Compound	Space group	Functional	Result
TaNb2Fe5B2	P4/mbm	DFT-r2SCAN	ρ × λ (worst axis) 63.9 ×10⁻¹⁶ Ω m²; transport spin polarization 10 %
PtRuO4	No. 65	DFT-r2SCAN	ρ × λ (worst axis) 639 ×10⁻¹⁶ Ω m²
BaCa2Ag4	No. 71	DFT-r2SCAN	ρ × λ (worst axis) 27.1 ×10⁻¹⁶ Ω m²
KRa4F10	No. 87	DFT-r2SCAN	ρ × λ (worst axis) 103 ×10⁻¹⁶ Ω m²; transport spin polarization -100 %
Zr4NiPt	No. 97	DFT-r2SCAN	ρ × λ (worst axis) 17.4 ×10⁻¹⁶ Ω m²
Cr2RuC	No. 160	DFT-r2SCAN	ρ × λ (worst axis) 21.5 ×10⁻¹⁶ Ω m²
Ca2Rh4Ga3Sn	No. 115	DFT-r2SCAN	ρ × λ (worst axis) 25.9 ×10⁻¹⁶ Ω m²
Y6C2O	C2/m	r2SCAN+rVV10	ρ × λ (worst axis) 76.9 ×10⁻¹⁶ Ω m²
SrPdIn	No. 62	DFT-r2SCAN	ρ × λ (worst axis) 32.6 ×10⁻¹⁶ Ω m²
Y3Se4	C2/m	r2SCAN+rVV10	ρ × λ (worst axis) 39.2 ×10⁻¹⁶ Ω m²
Mo3Ni2Pt4	C2/m	DFT-r2SCAN	ρ × λ (worst axis) 15.3 ×10⁻¹⁶ Ω m²
CeAuAl3	I4mm	DFT-r2SCAN	ρ × λ (worst axis) 27.5 ×10⁻¹⁶ Ω m²
La2Pd3Zn4In	No. 115	DFT-r2SCAN	ρ × λ (worst axis) 26.9 ×10⁻¹⁶ Ω m²
TiMn2Pt8	No. 12	DFT-r2SCAN	ρ × λ (worst axis) 27.1 ×10⁻¹⁶ Ω m²
ScMg5Ag4	No. 123	DFT-r2SCAN	ρ × λ (worst axis) 12.8 ×10⁻¹⁶ Ω m²; transport spin polarization -7 %
BaAgGe2	No. 63	DFT-r2SCAN	ρ × λ (worst axis) 50.7 ×10⁻¹⁶ Ω m²
Y4IrZn3	No. 123	DFT-r2SCAN	ρ × λ (worst axis) 19.8 ×10⁻¹⁶ Ω m²
ScCuAu2	No. 59	DFT-r2SCAN	ρ × λ (worst axis) 17.0 ×10⁻¹⁶ Ω m²
SrZrPt2Ga2	No. 164	DFT-r2SCAN	ρ × λ (worst axis) 21.1 ×10⁻¹⁶ Ω m²
Ti4Mo2Ge3C3	No. 15	DFT-r2SCAN	ρ × λ (worst axis) 35.2 ×10⁻¹⁶ Ω m²
Sc2Rh4Ir2C	I4/mmm	DFT-r2SCAN	ρ × λ (worst axis) 10.9 ×10⁻¹⁶ Ω m²
CaY2Mg	No. 123	DFT-r2SCAN	ρ × λ (worst axis) 43.5 ×10⁻¹⁶ Ω m²
BaCaMg2In4	R-3m	DFT-r2SCAN	ρ × λ (worst axis) 37.9 ×10⁻¹⁶ Ω m²
PuAl4	No. 74	DFT-r2SCAN	ρ × λ (worst axis) 39.3 ×10⁻¹⁶ Ω m²